K3H3Br2ClI3 (space group #1) by HSE → calculated energy band gap 4.90 eV